Simulation summary

We ran DFT-PBE on Zr3CN (No. 148) and found that its atomic volume is 15.1 Å3/atom.